Calculated properties

| Crystal | Symmetry | System | Functional | Remark | Bader charge of I [e] | Bader volume of I [Å³] |
|---|---|---|---|---|---|---|
| trinickel aluminide | Pm3̄m, cubic | I trapped at a vacancy of Al, I adjacent to 12 Ni | r2SCAN | run without spin, though r2SCAN would give the crystal moments | 0.03 | 17.0 |